Simulation summary

The reaction O-H* + Hf(NEtMe)4 → O-Hf(NEtMe)3* + HNEtMe (with further changes of bonds; Hf(NEtMe)4 = tetrakis(ethylmethylamido)hafnium) on amorphous SiO2 with 4.1×10¹⁴ OH/cm² (1.45 nm² cell, gas at 10 Pa) was studied in transition-state theory on optB88-vdW//r2SCAN+rVV10 (remark: not checked against measurements; an upper limit; one patch of a glass that a learned potential made; other bonds change too; the slab has a lower form), where its Arrhenius activation energy for desorption of the gaseous product at 250 °C equals 1.32 eV and its base-10 logarithm of the product desorption rate constant in s⁻¹ at 250 °C equals 5.4.
a freestanding Hf0.5Zr0.5O2 membrane with (001) faces and 12 cation layers, derived from the polar oIII polymorph (Pca2_1) (polar axis c, Hf and Zr in alternate planes, with 1 × (F⁻ added on the positive face and O replaced by F on the negative face) per 26 Å² cell) was studied in r2SCAN+rVV10 (remark: not checked against measurements), where its average M–F_2c bond length on the positive polar face equals 2.28 Å, its ⟨q_Bader⟩ of F_2c at the positive polar surface equals -0.78 e, its average M–O_2c bond length on the positive polar face equals 1.98 Å, its ⟨q_Bader⟩ of O_2c at the positive polar surface equals -1.27 e, its average M–O_4c bond length on the positive polar face equals 2.19 Å and its ⟨q_Bader⟩ of O_4c at the positive polar surface equals -1.35 e.
the Ni adatom defect in free-standing monolayer phosphorene was studied in r2SCAN+rVV10, where its thermodynamically stable charge state with the Fermi level at mid-gap equals 0.00 e.
a free-standing (111) slab of nonpolar orthorhombic (Pbcn) HfO2 with 5 cation layers (indexed on a 4.9 × 5.7 × 5.2 Å cell, at +3% biaxial strain, bare) was studied in r2SCAN+rVV10 (remark: not checked against measurements; the k-mesh can miss a band edge), where its ionisation energy (mean of both faces) equals 6.86 eV, its mean of the top- and bottom-surface EAs equals 2.53 eV and its theoretical E_g (counting any surface states) equals 4.34 eV.
Within ωB97X-D3(BJ), the gas-phase reaction WF6 + Si(CH3)(OSiH3)3 → W(CH3)F5 + SiF(OSiH3)3 (second reactant: a molecular model of a methyl; surface modeled: a low-k organosilicate) is found to have an interatomic distance R(W-C) of the newly created bond in the first product of 2.11 Å, a Mayer's bond order for the new tungsten-carbon bond in the first-listed product of 1.09, a net atomic charge of W in the first product by Hirshfeld partitioning of 0.93 e, a Si-F bond length in the second product (bond formed by the reaction) of 1.58 Å, a MBO(Si–F) for the new bond in the second product of 1.22 and a Si Hirshfeld charge (reaction site, product 2) of 0.63 e.
(dimethylamino)trimethylsilane adsorbed on H-passivated Ge(100)-2×1 with each dimer atom bonded to one H (1.28 nm² cell) was studied in rev-vdW-DF2//r2SCAN+rVV10 (remark: not checked against measurements), where its energy change on adsorption of the intact molecule (negative if bound) equals -0.44 eV.
The reaction HfCl4 → HfCl3* + Cl* (opening one of the surface's Si-N bonds) on F/NH-terminated amorphous Si3N4 (4.3 F nm⁻², 4.3 NH nm⁻²) (1.16 nm² cell) was studied in r2SCAN+rVV10 (remark: one patch of a glass that a learned potential made; the saddle covers only part of the step; the slab has a lower form), where its Bader charge of the reacting Si atom at the transition state equals 3.07 e, its Bader charge of the reacting N atom at the transition state equals -1.79 e, its Bader charge of the reacting Hf atom at the transition state equals 2.45 e and its Bader charge of the reacting Cl atom at the transition state equals -0.73 e.
Within LDA, m-ZrO2 (space group P21/c) with substitutional La at 6.25% and Gd at 6.25% of cation sites plus charge-compensating vacancies at 3.12% of O sites (stress-free, one quasi-random Zr28La2Gd2O62 cell) (remark: not checked against measurements) is found to have a minimum pseudocubic lattice parameter of 5.137 Å, an intermediate pseudocubic lattice constant of 5.211 Å and a length of the longest pseudocubic cell edge of 5.267 Å.
*CH2C(O)O + *O → *CHC(O)O + *OH on Mo(110) was studied in harmonic transition-state theory on r2SCAN+rVV10//rev-vdW-DF2 (remark: the same calculation in rev-vdW-DF2 missed its lab check on barriers), where its log10 of the forward rate constant in s⁻¹ at 200 °C, per site at unit coverages equals -3.8, its log10 of the forward rate constant in s⁻¹ at 300 °C, per site at unit coverages equals -0.9, its log10 of the forward rate constant in s⁻¹ at 400 °C, per site at unit coverages equals 1.1 and its log10 of the reverse rate constant in s⁻¹ at 300 °C, per site at unit coverages equals 8.6.
Within optB88-vdW//rev-vdW-DF2, SiIN(CH3)2* → SiN(CH3)2* + I* on the Si-terminated TaSi2(10-12) surface (remark: not checked against measurements; the surface itself rearranges) is found to have a ΔE_r (each adsorbed species calculated separately) of -0.31 eV.
the aqueous equilibrium [Cu(HO2)(H2O)4]⁺ ⇌ [Cu(HO2)(OH)(H2O)3] + H⁺ (ligand, in any protonation state: peroxide) was studied in ωB97M-V/SMD//B3LYP-D4 with no outer waters and a literature proton hydration energy (remark: this method missed its lab check; the method's mean absolute error on like measurements is 4.1 log units), where its pKa value at 25 °C equals 7.0 and its standard Gibbs free energy of reaction at 25 °C equals 40.2 kJ mol⁻¹.
gaseous MoCp(NO) (name: (cyclopentadienyl)(nitrosyl)molybdenum) was studied in ωB97M-V//ωB97X-D3(BJ) (remark: a ground state's spin is unsure; spin-contaminated), where its E(cation, optimized) − E(cation, neutral geometry) equals -0.23 eV and its anion energy change on optimisation from the neutral molecule's geometry equals -0.23 eV.
the gas-phase dissociative ionization e⁻ + AlMe2(SiH3) → AlMe(SiH3)⁺ + CH3 + 2 e⁻ was studied in CCSD(T)//ωB97X-D3(BJ) (remark: not checked against measurements), where its thermochemical onset at 0 K equals 9.66 eV.
Within r²SCAN, an In atom (bonded to 5 O; to 6 O without the defect; 2.66 Å from the defect) at an O vacancy (charge +2; the missing O was bonded to 3 In and 1 Ga; nearest metals In at 2.4 Å, In at 2.4 Å, In at 2.7 Å, Ga at 3.0 Å and Ga at 3.5 Å) in amorphous In-Ga-O with In:Ga = 3:1 (remark: such values missed their lab check, which had only other elements; a learned potential made the glass; includes a lasting rearrangement of the glass) is found to have a ¹¹⁵In NQCC (C_Q) of -267 MHz and an electric field gradient asymmetry parameter of 0.87.
A surface O atom (bonded to Mo of the adsorbate; 2.0 Å above the adsorbate-free surface's top heavy atom) beside reacted MoF6 (split into F5MoO (with O from the slab, with no bond to the surface) and F (on Al)) on a-Al2O3 with OH coverage of 7.2 nm⁻² (coverage 0.90 per nm²) was studied in r2SCAN+rVV10 (remark: one small patch, and a learned potential made the glass; the surface is metastable, as it has a lower form; includes a rearrangement of the slab; other products may be lower), where its surface–adsorbate O–Mo bond length equals 1.66 Å.
CF on clean RuAl(110) (coverage 1.00 per nm², intact) was studied in rev-vdW-DF2 (remark: at best metastable, as a reacted form is lower in r2SCAN+rVV10), where its shortest C_ads–Ru_surf bond distance equals 1.93 Å.
Within r2SCAN+rVV10 + SOC, (CO)_Te in free-standing monolayer 2H-MoTe2 (remark: such values missed their lab check) is found to have an ε(-/2-) − E_v of 1.41 eV, an E_c − ε(-/2-) of -0.37 eV and an absolute (-1/-2) transition level (vacuum level = 0) of -3.53 eV.
Fluorine trapped by the titanium vacancy in orthorhombic TiSi (No. 62) (F next to 3 Ti and 3 Si) was studied in r2SCAN+rVV10 on rescaled r2SCAN geometries (remark: not checked against measurements), where its vacancy trapping energy of interstitial fluorine neglecting zero-point energy (positive when trapping is favorable) equals 1.44 eV and its energy released when the vacancy captures an interstitial F atom (positive if exothermic, with r²SCAN zero-point correction) equals 1.46 eV.
Within rev-vdW-DF2, the reaction Al(acac)I* → AlI* + acac* on Al-terminated θ-CuAl2(001) (acac: acetylacetonate) (remark: the surface itself rearranges) is found to have a breaking Al-O bond distance at the TS of 2.70 Å, an abs(ν_imag) at the TS, rigid slab of 73 cm-1 and a ΔE_ZPE‡ for the forward reaction of -0.04 eV.
Within LAK on r2SCAN geometries, an O atom (bonded to 2 In and 2 Zn; 3.63 Å from the defect) at an O vacancy (charge 0; the missing O was bonded to 2 In, 1 Ga and 1 Zn; nearest metals Ga at 1.5 Å, Zn at 2.2 Å, In at 2.3 Å, In at 2.8 Å and Ga at 3.3 Å) in non-crystalline InGaZnO4 formed by cooling at 270 kelvin per picosecond (remark: such values missed their lab check; a learned potential made the glass) is found to have a ¹⁷O quadrupole coupling C_Q (eQV_zz/h) of -3.00 MHz.
the reaction Rh(hfac)(CO)* → Rh(hfac)* + CO* on Rh(211) (hfac: hexafluoroacetylacetonate) was studied in optB88-vdW//rev-vdW-DF2 (remark: the same calculation in rev-vdW-DF2 missed its lab check), where its activation energy from the adsorbed reactant equals 0.12 eV.
Within transition-state theory with Eckart tunneling on r2SCAN-D4//ωB97X-D3(BJ), the formation of [IrH(SiHCl2)(acac)(CO)2] by gas-phase oxidative addition of SiH2Cl2 to [Ir(acac)(CO)2] (acac: acetylacetonate) (remark: the same calculation in ωB97M-V missed its lab check on rates; may be far slower at low pressure) is found to have a log10(k_∞/cm³ molecule⁻¹ s⁻¹) at 100 °C of -21.3, a log10(k_∞/cm³ molecule⁻¹ s⁻¹) at 200 °C of -20.0, a log10(k_∞/cm³ molecule⁻¹ s⁻¹) at 300 °C of -19.2 and a log10(k_∞/cm³ molecule⁻¹ s⁻¹) at 400 °C of -18.5.
the reaction Mo(NH)Br* → Mo(NH)* + Br* on Mo/N-terminated β-Mo2N(001) was studied in optB88-vdW//rev-vdW-DF2 (remark: this method puts whole depositions too far uphill; the program warned about an electronic state), where its ΔE_r (each adsorbed species calculated separately) equals 0.64 eV.
Si2Cl6 adsorbed on Si-terminated IrSi(011) (axes b < a < c) was studied in rev-vdW-DF2, where its adsorption zero-point energy difference, adsorbed minus free state equals 0.02 eV, its Bader charge on the adsorbate (net) equals -0.05 e, its change in work function due to adsorption of one adsorbate per 1.57 nm² equals -0.16 eV and its ω_max of the adsorbate (harmonic) equals 589 cm-1.
Within rev-vdW-DF2, an adlayer of NO on Pt(111) (1.29 nm² cell) (remark: a forced packing, past saturation) is found to have a mean energy of adsorption per adsorbed species at 13.2 nm⁻² (more negative = stronger binding, zero = unbound) of -1.27 eV and a mean energy of adsorption per adsorbed species at 14.8 nm⁻² (more negative = stronger binding, zero = unbound) of -1.01 eV.
the second TS on the Si-N cleavage pathway for the reaction between H2PO4⁻ and the silicon nitride model cluster SiF3-NHSiH3 (solvent: water) (3 further explicit waters, etchant at 1 mol/L, associative path; at this point: 2 H transfers) was studied in B3LYP-D4/C-PCM, where its Si–N(leaving group) distance equals 1.791 Å and its imaginary frequency (absolute value) equals 970 cm-1.
Within rev-vdW-DF2, H2 adsorbed on Si-terminated tetragonal MoSi2(112) precovered with 3.2 CH per nm² (1.24 nm² cell) (remark: this method missed its lab check on clean surfaces) is found to have a ΔE_ads (negative for stable adsorption) of -0.08 eV and a coverage-induced change in adsorption energy from the clean surface (positive if weaker) of -0.02 eV.
A surface O atom (bonded to Ru, and to B of the adsorbate; 0.9 Å above the adsorbate-free surface's top heavy atom) beside reacted BCl3 (split into BCl2 (on O and Ru) and Cl (on Ru)) on 0.25 ML O(hcp)/Ru(0001)-(2×2) (coverage 0.99 per nm²) was studied in r2SCAN ΔSCF on r2SCAN+rVV10 geometries (remark: its lab check passed, but had no case like this; other products may be lower), where its O 1s XPS peak position on a Fermi-referenced binding-energy scale calibrated with one measured line equals 530.43 eV.
TaF* → Ta* + F* on Al-terminated Al3Ta(110) was studied in rev-vdW-DF2 (remark: this method puts whole depositions too far uphill), where its ΔE_r (each adsorbed species calculated separately) equals 0.64 eV.
the gas-phase dissociative ionization e⁻ + SnCl3(NHMe) → SnCl3 + NHMe⁺ (rearranged) + 2 e⁻ was studied in r2SCAN-D4//ωB97X-D3(BJ) (remark: not checked against measurements), where its thermochemical onset at 0 K equals 8.63 eV.
Within ωB97M-V/SMD//B3LYP-D4 with no outer waters, [In(C2O4)3]³⁻(aq) (distorted octahedral, singlet, ligand bound by 6 carboxyl O; ligand, in any protonation state: oxalate) is found to have a WBI(In–O_carboxyl) of 0.34.
the reaction SiI3* → SiI2* + I* on Si-terminated CoSi2(111) was studied in harmonic transition-state theory on r2SCAN+rVV10//rev-vdW-DF2 (remark: the same calculation in rev-vdW-DF2 missed its lab check on barriers), where its log10 k_f(200 °C) in s⁻¹ equals 12.6, its log10 k_f(300 °C) in s⁻¹ equals 12.5, its log10 k_f(400 °C) in s⁻¹ equals 12.5 and its log10 of the reverse rate constant in s⁻¹ at 300 °C, per site at unit coverages equals 7.4.